DFT results

## rhombohedral LaGaO$_{3}$, -2% strain applied along the [0001] axis
DFT-PBEsol results
energy relative to the unstrained cell: 4.080 meV/atom
uniaxial stress, positive in tension: -5.410 GPa

## CdLu$_{3}$N (cadmium lutetium nitride) in Pm$\bar{3}$m
HISS results
density of states within about 0.2 eV of the Fermi level: 0.108 states/eV per atom